compound; functional; remark; result
film of tetragonal Pt2Si(112) on hexagonal Li3P(0001); r2SCAN+rVV10 with HSE06 band edges; this method failed a lab check: a barrier's change between two metals on one substrate; "electron barrier 0.15 eV; hole barrier 1.13 eV"
monoclinic Ga2Se3(010)/tetragonal ZnGeAs2(110) stack; r2SCAN+rVV10 with HSE06 band edges; -; "valence offset (film less substrate) -1.12 eV; conduction offset (film less substrate) -0.08 eV"
crystalline Nb3HfN4 gate on Al2O3, with 2 interfacial O atoms per nm²; r2SCAN with HSE06 band edges; "a learned potential made the glass; doubtful"; hole barrier 4.079 eV
film of cubic VRh3(110) on trigonal SrMg2As2(0001); r2SCAN+rVV10 with HSE06 band edges; this method failed a lab check: a barrier's change between two metals on one substrate; "electron barrier 0.92 eV; hole barrier 0.94 eV"
P4mm PbTiO3(100) on Pa-3 RuTe2(100); r2SCAN+rVV10 with HSE06 band edges; -; "valence offset (film less substrate) -0.27 eV; conduction offset (film less substrate) 1.89 eV"
hexagonal CdS(11-20)/monoclinic Nb2O5(111) stack; r2SCAN+rVV10 with HSE06 band edges; -; "valence offset (film less substrate) 1.34 eV; conduction offset (film less substrate) -0.57 eV"
hexagonal Ta4AlC3(0001) on an orthorhombic LaOS(110) substrate; r2SCAN+rVV10; -; "shortest distance across 2.47 Å; interface dipole 1.17 eV"
tetragonal ThOSe(001)/tetragonal InGaP2(001) [zincblende (100)] stack; r2SCAN+rVV10 with HSE06 band edges; -; "valence offset (film less substrate) -0.92 eV; conduction offset (film less substrate) -1.38 eV"
CaSi contact on Si(100), with In segregated at the interface; r2SCAN with HSE06 band edges; this method failed its lab check; "electron barrier 0.56 eV; hole barrier 0.56 eV"
V3Si contact on Si(110); DFT-r2SCAN; -; interface energy 0.81 J/m²
WB on N-terminated diamond(001); DFT-r2SCAN; -; interface energy 4.43 J/m²
hexagonal Hf(0001) on a cubic Dy2O3(110) substrate; r2SCAN+rVV10; this method failed a lab check: work of separation; work of separation 1.82 J/m²